{"compound": "inverse Heusler Fe2RhGe", "method": "DFT (r2SCAN)", "cell volume per atom [Å³ per atom]": 13}